First-principles data

U-Co-Ga compound U2Co2Ga in P4/mbm / DFT-HSE06 / calculated band gap: 0.00 eV
InNaSbH in P63mc, using the NaInAsH cell parameters / TPSSh / calculated band gap: 1.07 eV
AgCdSbSe2 in P21/m / MS-PBEl / calculated band gap: 0.15 eV
C5H4N2O3Se2 in P-1 / rVV10 / calculated band gap: 1.94 eV